According to r2SCAN+rVV10, charge-compensated Sc-doped tetragonal ZrO2 (P42/nmc) with Sc on 6.25% of cation sites and vacancies on 1.56% of O sites (clamped to the polar phase's (001) plane at 0% biaxial strain, in its own lowest orientation, one quasi-random Zr30Sc2O63 cell) has a Bader charge of Sc (average) of 2.12 e, a Bader charge of Zr (average) of 2.69 e and a Bader charge of O (average) of -1.35 e.
At the r2SCAN+rVV10 level, monoclinic (P21/c) Hf0.5Zr0.5O2 with Sc on 6.25% of the cation sites and compensating vacancies on 1.56% of the O sites (clamped to the polar phase's (111) plane at +2% biaxial strain, in its own lowest orientation, one quasi-random Hf15Zr15Sc2O63 cell) shows a Bader charge of Sc (average) of 2.11 e, a Bader charge of Hf (average) of 2.71 e, a Bader charge of Zr (average) of 2.68 e and a Bader charge of O (average) of -1.35 e.